Calculated properties

crystal  case  functional  mean 2D Young's modulus [N/m]
aluminum nitride (AlN)  free-standing 2D crystal  r2SCAN  122.7